polar o-Hf₀.₅Zr₀.₅O₂ with 6.25% of the cations replaced by Sc and 1.56% of the O sites left vacant as compensation, (001) layer strained biaxially by -3%, random alloy modelled by a single Hf₁₅Zr₁₅Sc₂O₆₃ SQS, no domain walls, long axis as 1 and polarization direction as 3, fluorite taken as the nonpolar reference
functional: DFT-PBEsol
remark: not checked against measurements; functionals disagree widely
piezoelectric constant d33,f of a clamped film (along its normal): -0.68 pm/V

tetragonal Cu2 Sc1 Si2 [I4/mmm, no. 139], DFT-r2SCAN optimised crystal structure
functional: LAK + Boltzmann transport with a constant mean free path
remark: the same calculation in r2SCAN missed its lab check
apparent carrier density from the size of the mean Hall coefficient at 295 K: 3.85 ×10²² cm⁻³
Hall mobility at 295 K per nm of mean free path: 0.878 cm²/(V s)

L21 ScNi₂Ga
functional: PBEsol + Boltzmann transport
remark: the same calculation in r2SCAN missed its lab check; the phonons aren't converged
electron mean free path at 295 K, as ρλ over the phonon-limited resistivity: 4.45 nm
current-weighted electron mean free path at 295 K: 5.01 nm

cubic cobalt disilicide [Fm-3m, no. 225], freestanding 1.77 nm thick membrane with (100) surface orientation, made, 13 atomic layers, Si-terminated on both sides, T = 300 K, transport along [011]
functional: PBEsol on rescaled r2SCAN geometries
remark: not checked against measurements
ballistic conductance per width (Fermi level shifted by -0.2 eV): 19.3 G₀/nm
ballistic conductance per width (Fermi level shifted by -0.1 eV): 19.7 G₀/nm
ballistic conductance per width (Fermi level shifted by +0.1 eV): 18.2 G₀/nm
ballistic conductance per width (Fermi level shifted by +0.2 eV): 17.0 G₀/nm

an adatom of Ni on free-standing monolayer 1T-PtSe2
functional: hybrid DFT (HSE06)
remark: not checked against measurements
binding energy of the free neutral atom to the sheet (positive if bound): 1.79 eV

substitutional P on Cu sites at the θ-CuAl₂ (101)[010] symmetric tilt boundary, segregant areal density 1.08 nm^-2
functional: DFT-PBEsol
remark: not checked against measurements; a lower structure of the clean boundary exists; the solute's site lies off the boundary plane
segregation energy from the same sort of site in bulk CuAl2 (negative if bound) (most stable site): 0.23 eV

reaction Ir(MeCp)* → Ir(cyclo[C(CH2)CHCHCHCH])* + H* on Ir(111)
functional: rev-vdW-DF2
remark: the barrier may be too low, as DFT didn't follow the whole path
C-H distance in the transition state (breaking bond): 1.94 Å
magnitude of the transition state's imaginary frequency (rigid slab): 133 cm-1
net Bader charge on the adsorbate in the transition state: 0.26 e
zero-point correction to the forward barrier: -0.16 eV

gas-phase reaction Zr(iPr)Cl3 → ZrCl3 + iPr
functional: ωB97M(2)//PBE0-D3(BJ)
remark: not checked against measurements
bond dissociation enthalpy at 298 K: 263.1 kJ/mol

two-atom system of uncharged Ar and As in free space, pair energy minus the sum of the isolated-atom energies, lowest state found
functional: scalar-relativistic CCSD(T)
remark: not checked against measurements
interaction energy (1.5 Å apart): 15.28 eV
interaction energy (1.6 Å apart): 10.63 eV
interaction energy (1.8 Å apart): 5.536 eV
interaction energy (2 Å apart): 3.302 eV
interaction energy (2.2 Å apart): 2.327 eV
interaction energy (2.4 Å apart): 1.496 eV

4H-carborundum, pair made of B replacing Si and a C-site vacancy (BSi–VC), 4H polytype, charge +1, on the C site with 4 Si at 1.88 to 1.90 Å and the Si site with 4 C at 1.89 to 1.90 Å, atom: Si with 3 C at 1.86 to 1.87 Å, 1.9 Å from the defect
functional: DFT (r2SCAN)
remark: the vacancy's electrons may be shared out unevenly
Bader charge of Si (ground state): 2.17 e
change in the Bader charge of Si (from the perfect crystal): -0.57 e

gas-phase dissociative electron attachment e⁻ + In(iPr)3 → In(iPr)2⁻ + iPr
functional: B2GP-PLYP-D3(BJ)//ωB97X-D3(BJ)
remark: not checked against measurements
thermochemical threshold energy at 0 K: 0.83 eV

aqueous [Co(H2PO4)(H2O)5]²⁺, octahedral, singlet, ligand bound by 1 phosphoryl O, protonated at phosphoryl O ×2; ligand, in any protonation state: phosphate
functional: B3LYP-D4/C-PCM with no outer waters
highest harmonic wavenumber: 3761 cm-1

4H-Ag [P63/mmc], r2SCAN structure
functional: LAK + Boltzmann transport with a constant mean free path
remark: not checked against measurements
transverse orbital magnetoresistance Δρ/ρ (averaged over three axes, with field times mean free path at 100 T nm): 0.51 %
transverse orbital magnetoresistance Δρ/ρ (averaged over three axes, with field times mean free path at 1000 T nm): 8.7 %
longitudinal orbital magnetoresistance Δρ/ρ (averaged over three axes, with field times mean free path at 100 T nm): 0.048 %
longitudinal orbital magnetoresistance Δρ/ρ (averaged over three axes, with field times mean free path at 1000 T nm): 1.1 %

the gas-phase dissociative ionization e⁻ + SeH(OMe) → SeH + OCH3⁺ (rearranged) + 2 e⁻
functional: r2SCAN-D4//ωB97X-D3(BJ)
remark: not checked against measurements
thermochemical threshold energy at 0 K: 9.40 eV

monoclinic HfO2 [P21/c], Te on O's site, on the O site with 4 Hf neighbours at a mean 2.20 Å, net spin 0 μB at charge +6 and 1 μB at charge +5
functional: hybrid DFT (HSE06)
remark: it has rearranged away from the named sites; one charge is never the lowest (negative U); an unsure charge correction; such energies were too low in their lab check
vertical emission energy if radiative (electron capture at charge +6): 2.24 eV

a-InGaZnO₄, In atom (bonded to 5 O; 3.36 Å from the defect) at interstitial H (charge +1; as a hydroxyl; nearest metals Ga at 2.3 Å, Zn at 2.5 Å, Zn at 2.5 Å, In at 2.6 Å and Zn at 2.7 Å)
functional: DFT (r2SCAN)
remark: not checked against measurements; a learned potential made the glass; without the cell's charged background, about 0.2 eV higher per unit of positive charge; with the core hole its sign may differ
initial-state In 1s binding-energy shift (relative to its element's mean in the defect-free film): 0.30 eV
initial-state In 1s binding-energy shift (relative to the same atom without the defect): 0.23 eV